| compound | system | functional | remark | IP [eV] |
|---|---|---|---|---|
| CdI2 | sheet | r2SCAN+rVV10 | - | 6.64 |
| PtSSe | freestanding sheet, in-plane strain: -2%, biaxial | PBEsol | doubtful | 6.28 |
| InSe | sheet | HSE06@PBE | - | 6.43 |
| Sb2AsPO8 | freestanding sheet | PBEsol | doubtful | 6.59 |